Intact adsorbed SiMe2(NMe2)2 on pristine MgO (100) facet (coverage 0.71 per nm²) was studied in r2SCAN on r2SCAN+rVV10 geometries, where its adsorbate-induced vacuum level shift relative to the adsorbate-free surface equals -0.65 eV.
Within r2SCAN+rVV10, a shorted capacitor of tetragonal (P4mm) KNbO3 (001) between Fe(001) electrodes (17 cation planes thick, ending in NbO2, bcc Fe strained to fit the film, abrupt single-domain model) (remark: this method missed its lab check; sensitive to the k-mesh; carriers spilled into the film in r2SCAN+rVV10, so barriers and fields reflect a pinned band edge, not the interface; includes any change in the interface's bonding) is found to have a Φ_n(P away from electrode) − Φ_n(P toward electrode) of 0.87 eV and an effective screening length λ of 0.177 Å.
An O atom (bonded to 3 Ga; 3.27 Å from the defect) at an O vacancy holding one H (charge +1; as H on metal; the missing O was bonded to 1 In, 1 Ga and 1 Zn; nearest metals Ga at 2.1 Å, Zn at 2.1 Å, In at 2.7 Å, Ga at 2.7 Å and Zn at 3.1 Å) in a-InGaZnO (In:Ga:Zn = 1:4:1) was studied in HSE06 on r2SCAN geometries (remark: such values missed their lab check; a learned potential made the glass), where its nuclear quadrupole coupling constant C_Q of ¹⁷O equals 3.63 MHz.
A sulfur substitutional on oxygen complexed with a zirconium substitutional on silicon in α-quartz SiO2 (net spin 1 μB at charge +3 and 0 μB at charge +2, in a metastable form at charge +2) was studied in r2SCAN (remark: it has rearranged away from the named sites; an unsure charge correction; one vibration describes it poorly; such values missed their lab check), where its ħω_eff, charge state q = +3, along the +3/+2 configuration coordinate equals 22 meV, its Huang-Rhys parameter for charge state +2, from the relaxed geometry of charge state +3 equals 49, its ħω_eff, charge state q = +2, along the +3/+2 configuration coordinate equals 24 meV and its emission linewidth at 0 K for electron capture by the +3 charge state equals 0.50 eV.
Within r2SCAN+rVV10, the ligand transfer Cl* + Si(CH3)3(NMe2) → NMe2* + SiCl(CH3)3, which hands NMe2 to a top Mg atom (originally bonded to 5 Cl) on MgCl2(10-14) (1.56 nm² cell) (remark: this method missed its lab check on barriers; includes a rearrangement after desorption) is found to have an overall activation barrier including product desorption (maximum energy increase from any state to a subsequent one) of 2.34 eV.
A calcium substitutional on gallium complexed with a lithium substitutional on gallium in monoclinic Ga2O3 (charge -2, spin 1/2, on the Ga site with 4 O at a mean 1.84 Å and the Ga site with 6 O at a mean 2.00 Å, about C1 symmetry, nucleus: Ga with 6 O at 1.93 to 2.03 Å, 1.93 Å from the atom with the most spin) was studied in DD-PBE0 on HSE06 geometries (remark: the isotropic part lacks core polarization), where its gallium-69 contact hyperfine constant equals -84.6 MHz and its anisotropic part (A∥ − a_iso)/2 of the ⁶⁹Ga hyperfine interaction equals -0.84 MHz.
Within optB88-vdW//rev-vdW-DF2, the reaction Rh(acac)(cod)* + O* → Rh(CH3C(O)CHC(CH2)O)(cod)* + OH* on Rh(211) precovered with 7.9 O per nm² (1.78 nm² cell, acac: acetylacetonate, cod: 1,5-cyclooctadiene) (remark: the same calculation in rev-vdW-DF2 missed its lab check on clean surfaces' barriers; the surface itself rearranges; the layer rearranges into a higher form than its reference, and a lower one may exist; the barrier may be too high, as the path starts above the reactants' lowest state) is found to have an activation energy relative to the separately adsorbed reactants of 2.01 eV.
An In atom (bonded to 5 O at 2.07 to 2.19 Å) in a-InGaZnO (In:Ga:Zn = 2:3:1) (defect-free, quenched sample 8) was studied in HSE06 on r2SCAN geometries (remark: such values missed their lab check, which had only other elements; a learned potential made the glass), where its ¹¹⁵In C_Q equals 194 MHz.
Within TASK on r2SCAN+rVV10 geometries, tetragonal (P4mm) PbTiO3(001) sandwiched between RuO2-terminated SrRuO3(001) electrodes under short-circuit conditions (17 cation planes thick, ending in PbO, cubic perovskite SrRuO3 strained to fit the film, abrupt single-domain model, with La in place of all the outermost cations at its top interface, polarized away from the top interface, reached by spontaneous reversal from the opposite polarity) (remark: not checked against measurements; sensitive to spin; carriers spilled into the film in r2SCAN+rVV10, so barriers and fields reflect a pinned band edge, not the interface) is found to have a through-thickness electric field in the film (positive along P, negative against it) of -2.9 MV/cm.
A lutetium substitutional on hafnium complexed with a zirconium substitutional on hafnium in monoclinic HfO2 (charge +1, spin 1, about C1 symmetry, nucleus: O with 2 Hf at 2.04 to 2.09 Å and 1 Lu at 2.13 Å, 2.84 Å from the atom with the most spin) was studied in HSE06, where its net p-electron spin within the atom's projector augmented-wave sphere equals 0.046 electrons.
Within rev-vdW-DF2//r2SCAN+rVV10, ZnEt2 adsorbed on fluorinated α-Al2O3(1-102), with 8.2 terminal F and 8.2 bridging F per nm² (coverage 0.82 per nm², reacted: split into ZnC2H5 (on F) and C2H5 (on Al), 1 Zn-C bond opened) (remark: not checked against measurements; the surface is metastable, as it has a lower form; other products may be lower) is found to have a reactive chemisorption energy, gas-phase reference (negative = exothermic) of -2.19 eV.
Within G₀W₀@r2SCAN + r2SCAN+rVV10 relaxation energies, a niobium substitutional on arsenic in alpha-As2Te3 (on the 4i site with 6 Te neighbours at a mean 2.87 Å) (remark: not converged with the cell's size; spin-orbit coupling matters here, and is left out; less sure for a partly filled d or f shell; a charge may not be stable; not checked against measurements) is found to have a (-2/+1) defect level above the top of the valence band of 0.60 eV.
Within PBEsol on HSE06 geometries, a calcium substitutional on gallium complexed with a scandium substitutional on gallium in wurtzite GaN (charge +1, spin 1, about Cs symmetry, nucleus: Ga with 4 N at 1.93 to 1.96 Å, 1.96 Å from the atom with the most spin, mean of 2 alike) is found to have an e²qQ/h for ⁶⁹Ga of 13.9 MHz and a site spin magnetisation (Voronoi-cell integration) of -0.002 electrons.
A platinum substitutional on germanium in argutite (GeO2) (charge +1, spin 1/2, about D2h symmetry, nucleus: Ge with 6 O at 1.85 to 1.92 Å, 2.94 Å from the atom with the most spin, mean of 2 alike) was studied in PBEsol on HSE06 geometries (remark: the sign means little, as η is near 1), where its C_Q(⁷³Ge) equals 19.2 MHz.
Within r2SCAN-D4//ωB97X-D3(BJ), gaseous Ru(CO)(tBu-dad) (name: carbonyl(1,4-di-tert-butyl-1,4-diazabutadiene)ruthenium) (remark: not checked against measurements; a ground state's spin is unsure) is found to have a VIE of 6.27 eV, an adiabatic ionization potential with rearrangement of the cation of 6.18 eV, a vertical electron affinity EA_v of 0.32 eV and an adiabatic electron affinity (AEA) of 0.93 eV.
A substitutional aluminum impurity complexed with a substitutional beryllium impurity in diamond (C) (charge 0, spin 1/2, about Cs symmetry, nucleus: C with 4 C at 1.53 to 1.54 Å, 2.41 Å from the atom with the most spin, mean of 2 alike) was studied in HSE06, where its smallest-magnitude principal value of the ¹³C hyperfine tensor equals 13.1 MHz, its A(¹³C) principal value (second largest in magnitude) equals 13.3 MHz, its principal ¹³C hyperfine coupling constant of largest magnitude equals 28.4 MHz and its core contribution to A_iso(¹³C) equals -5.13 MHz.
Within RPBE, In at the [-111] Σ13 (431) symmetric tilt grain boundary in fcc Cu (one solute atom per 0.98 nm²) (remark: only its sign in r2SCAN was checked against measurements) is found to have a Rice-Wang ΔW_sep per solute, most favorable free-surface site on either side of the fracture (< 0 embrittling) of -0.35 eV.
One HF molecule in borophosphosilicate glass with three B and two P to 14 Si (modelled as Si28B6P4O75) (at one cell's bottleneck, in a ring of 7 Si, 1 B, 3 P and 11 O atoms, centred 2.33 Å from the nearest atom of the undisturbed glass, closest contact H to O 1.65 Å) was studied in PBE0-D3(BJ) on r2SCAN+rVV10 geometries (remark: not checked against measurements; the glass is a bond-switching model; for the intact gas, which may also react with the glass), where its permeation activation energy E_P (maximum along the most favorable pathway through the glass, measured from the free gas) equals -0.08 eV and its diffusion energy barrier ΔE_diff (top of the easiest pathway through the glass, with the lowest-energy site as zero) equals 0.70 eV.
Within HSE06, interstitial C near the interface of SiO2 on the polar faces of 4H-SiC (model 3) (1.3 Å into the amorphous SiO2 from interface 1, the Si face, (0001), of 4H-SiC against SiO2, bonded to 1 O + 1 Si at charge +2, bonded to 1 O + 2 Si at charge -2) (remark: one site in one model; includes a wider rearrangement of the stack; this method missed its lab check) is found to have a vertical transition level for charge +1 to 0 above the VBM of 4H-SiC of 1.13 eV, a lattice relaxation energy following the vertical +1 → 0 transition of 0.77 eV, a vertical transition level for charge 0 to +1 above the VBM of 4H-SiC of -0.13 eV, a lattice relaxation energy following the vertical 0 → +1 transition of 0.49 eV and a mass-weighted structural difference between the equilibrium geometries in charge states +1 and 0 of 1.4 amu^½ Å.
Within r2SCAN on r2SCAN+rVV10 geometries, a slab model of the orthorhombic Pca21 ZrO2 (011) surface (free-standing, 8 cation layers) (polar axis c, with 1 × (NH2⁻ added on the positive face and H⁺ added on the negative face) per 38 Å² cell) (remark: not checked against measurements; the bare film is only metastable) is found to have a formation energy per pair of surface charges from the clean film and NH3 (negative when energetically favoured) of -1.961 eV.
Within HISS, interstitial nitrogen in w-AlN (net spin 1 μB at charge -2 and 0 μB at charge -3) (remark: one charge is never the lowest (negative U); such values missed their lab check) is found to have a vertical optical ionization energy, electron to the conduction band, initial charge state -3 of 3.52 eV, a vertical emission energy for radiative hole capture at charge state -3 of 3.10 eV and a vertical optical transition energy for hole ionization at q = -2 of 6.61 eV.
A Zn atom (neighbours O at 1.94, 1.96, 1.96 and 2.11 Å; nearest metal Zn at 2.72 Å; 2.5 Å from the defect) at an O vacancy (charge +2; the missing O was bonded to 4 Zn; nearest metals Zn at 2.1 Å, Zn at 2.4 Å, Zn at 2.5 Å, Zn at 3.1 Å and Zn at 3.2 Å) in amorphous indium-zinc oxide (1:5 In:Zn) was studied in LAK ΔSCF on r2SCAN geometries (remark: not checked against measurements; a learned potential made the glass; includes a lasting rearrangement of the glass; without the cell's charged background, about 0.2 eV higher per unit of positive charge), where its Zn 2p binding energy relative to the average for zinc in the defect-free film equals 0.32 eV.
Within r2SCAN+rVV10, Ge(100)-(2×1) passivated with one H per dimer atom (two per dimer) at an adsorbed HCl coverage of 4.7 per nm² (1.28 nm² cell) (remark: a rebuilt layer, which a real surface needn't reach) is found to have a back bonds broken per computational cell of 8.
HfN [#225] (in tension along [111], other stresses relaxed) was studied in RPBE (remark: past the first instability in r2SCAN), where its Cauchy stress at 20% tensile strain equals 54.6 GPa, its Cauchy stress at 22.5% tensile strain equals 60.5 GPa, its Cauchy stress at 25% tensile strain equals 65.9 GPa, its Cauchy stress at 27.5% tensile strain equals 70.8 GPa, its Cauchy stress at 30% tensile strain equals 75.1 GPa and its Cauchy stress at 32.5% tensile strain equals 78.7 GPa.